Q: What does r2SCAN give for the (001) surface of LaPd2Au in Pmma (20.5 Å film)?
A: The average nearest-neighbor distance is 2.768 Å, the slab thickness d between the centres of the outermost atoms is 19.00 Å and the smallest interatomic separation is 2.672 Å.